Computed values

| compound | space group | system | functional | remark | result |
|---|---|---|---|---|---|
| hydroxylated (101) face of α-cristobalite (SiO2) bearing 4.9 Q³ silanols per nm² | - | etch step (*O)3Si(OH) + H3PO4(g) → (*O)2Si(OH)(OPO(OH)2) + *OH (H3PO4 breaking the Si-O back bond), 1.63 nm² cell | HSE06-D3(BJ)//r²SCAN+rVV10 | not checked against measurements | E_ads of the reactant (negative if bound) -1.35 eV; energy change on forming the product from the separated reactants -0.11 eV; product energy relative to the separated reactants at the best site found -0.80 eV |
| clean Co(0001) | - | O atom (in C8H10O2Ru; bonded to C, and to Co of the surface; one of 2 alike) of the adsorbed product of the step Ru(dmbd)(CO)3 → Ru(dmbd)(CO)2* + CO* (dmbd = 2,3-dimethylbutadiene), coverage 1.19 per nm² | RPBE ΔSCF on r²SCAN+rVV10 geometries | not checked against measurements; the product may have lower forms | ΔBE(O 1s) vs. O bonded to C in Ru(dmbd)(CO)3(g) (adsorbate-free surface work function added) -3.36 eV |
| one excess Zn atom in hydrogenated a-SiCN at 39 at.% H | - | charge 0, mean over cells' lowest sites | DFT (r2SCAN) | this method missed its lab check; the glass is a bond-switching model | nearest-neighbour distance from Zn 1.67 angstrom |
| dissociative electron attachment to gas-phase CoH2Cl yielding Cl⁻ and CoH2 | - | - | PBE0-D3(BJ)//ωB97X-D3(BJ) | not checked against measurements; a ground state's spin is unsure; a species has a lower, rearranged form | 0 K thermochemical limit for the reaction -1.40 eV |
| the gas-phase dissociation Co(CO)(NO)(OH2)⁺ → Co(NO)(OH2) + CO⁺ | - | - | ωB97M-V//ωB97X-D3(BJ) | not checked against measurements; spin-contaminated | dissociation energy D_0 8.86 eV |
| Ru (ruthenium) | P63/mmc | substitutional Y solute on the Ru site at the core of a basal-slip ⟨a⟩ edge dislocation, Burgers vector 1/3⟨11-20⟩, line along ⟨1-100⟩, glide plane (0001), one defect per 9.3 Å of line | DFT-PBEsol | the same calculation in r2SCAN missed its lab check in other metals | defect–dislocation interaction energy, with attraction counted as positive 3.15 eV |
| (010) face of orthorhombic NiSi (Pnma, b shortest), initially bare, with fluorine adsorbed at an areal density of 14.2 atoms nm⁻² | - | reaction 1/2 F2(g) → F(surface), 1.13 nm² cell | rev-vdW-DF2//r²SCAN+rVV10 | not checked against measurements; a rebuilt layer, which a real surface needn't reach; the starting surface has a lower form | average reaction energy from zero to this coverage -3.95 eV; incremental reaction energy, averaged from 10.6 per nm² up to this coverage -3.83 eV |
| single gas-phase pair of neutral Se and Ag atoms | - | lowest electronic state found, relative to the separate atoms | scalar-relativistic CCSD(T) | not checked against measurements | interaction energy at a separation of 1 Å 178.2 eV; interaction energy at a separation of 1.1 Å 109.8 eV; interaction energy at a separation of 1.2 Å 68.45 eV; interaction energy at a separation of 1.3 Å 42.80 eV; interaction energy at a separation of 1.4 Å 26.66 eV; interaction energy at a separation of 1.5 Å 16.30 eV |
| Ga2O3 (amorphous) | - | Ga atom (bonded to 5 O; 3.55 Å from the defect) at interstitial H (charge -1; as H on metal; nearest metals Ga at 1.5 Å, Ga at 2.3 Å, Ga at 3.0 Å, Ga at 3.4 Å and Ga at 3.5 Å) | DFT (r2SCAN) | not checked against measurements; a learned potential made the glass; usually not the lowest form at this charge; includes a lasting rearrangement of the glass; without the cell's charged background, about 0.2 eV higher per unit of positive charge; with the core hole its sign may differ | initial-state ΔBE(Ga 1s) vs. the Ga mean in the defect-free film -0.11 eV; Ga 1s binding energy shift in the initial-state approximation, relative to the same atom without the defect 0.01 eV |
| Nb (niobium) | Im-3m | Sn substituting for Nb at the unstable stacking fault for 1/2[1-11] slip on (110) | PBEsol on r²SCAN geometries | not checked against measurements | E_seg at the site nearest the fault plane, negative for binding 0.018 eV |
| freestanding Hf0.5Zr0.5O2 membrane with (101) faces and 8 cation layers, derived from the polar oIII polymorph (Pca2_1) | - | polar axis c, Hf and Zr in alternate planes, 1×2 cell, with 1 × (F⁻ added on the positive face and O replaced by F on the negative face) per 74 Å² cell | PBEsol on r²SCAN+rVV10 geometries | not checked against measurements | E_rel of the parent crystal (reference: bulk monoclinic P21/c) 55.2 meV per cation; vacuum level offset ΔE_vac (positive polar face minus negative polar face) -0.52 eV |
| bare monoclinic HfO2(001) | - | etch step Br2(g) → Br (on 1 Hf and 1 O) + Br (on 2 Hf) (Br2 breaking its Br-Br bond), 1.06 nm² cell | rev-vdW-DF2//r²SCAN+rVV10 | not checked against measurements; the surface is metastable, as it has a lower form | reactant adsorption energy before reaction (negative means binding) -1.35 eV; energy of the product relative to the separated reactants -1.15 eV |
| gaseous GaMe2(nBu) | - | name: butyldimethylgallium | ωB97M-V without VV10//ωB97X-D3(BJ) | not checked against measurements | mean electronic polarisability at zero frequency 15.5 Å³ |
| InGaZnO4 (amorphous, quench rate = 3 K/ps) | - | O atom (bonded to 1 In, 1 Ga and 1 Zn; 2.86 Å from the defect) at an O vacancy holding one H (charge +1; as H on metal; the missing O was bonded to 2 Ga and 1 Zn; nearest metals Ga at 1.7 Å, Zn at 1.8 Å, Ga at 2.1 Å, Zn at 3.6 Å and In at 3.6 Å) | HSE06 on r²SCAN geometries | such values missed their lab check; a learned potential made the glass; includes a lasting rearrangement of the glass | ¹⁷O QCC (C_Q) 5.49 MHz |
| diamond cubic silicon | - | fluorine–fluorine complex (F_i–F_i), charge 0, C2h symmetry, atom: one of the defect's two F, with 2 Si as neighbours | DFT (r2SCAN) | further local modes may be missing | Si–F–Si valence angle 112 ° |
| breakup of free SiF3(OH)⁺ into the OH⁺ fragment ion and its neutral partner SiF3 | - | - | ωB97M-V//ωB97X-D3(BJ) | not checked against measurements | dissociation energy D_0 6.19 eV |